DFT results

formula, case, theory, result
CH₂N(CH₂)NH₂ adsorbate on Ir(111), -, rev-vdW-DF2, shortest C–Ir bond length between adsorbate and surface 2.15 Å; shortest N–Ir bond length between adsorbate and surface 2.15 Å; intramolecular C–N bond length of the adsorbed species 1.44 Å; intramolecular N–N bond length of the adsorbed species 1.44 Å
cyclo[CCH₂CH₂CHCHCHCH₂CH]* on Al/Ir-terminated IrAl(110), -, rev-vdW-DF2, shortest C–Ir bond length between adsorbate and surface 2.08 Å; shortest C–Al bond length between adsorbate and surface 2.23 Å; shortest H–Ir bond length between adsorbate and surface 1.82 Å; length of the longest C-C bond within the adsorbed species 1.55 Å; intramolecular C–H bond length of the adsorbed species 1.22 Å
Hacac adsorbed on Si-terminated IrSi(011) (axes b < a < c), Hacac: acetylacetone (enol), rev-vdW-DF2, shortest C–Ir bond length between adsorbate and surface 2.21 Å; shortest O–Si bond length between adsorbate and surface 1.72 Å; shortest C–Si bond length between adsorbate and surface 2.10 Å; length of the longest C-C bond within the adsorbed species 1.53 Å; longest carbon-oxygen bond length in the adsorbate 1.48 Å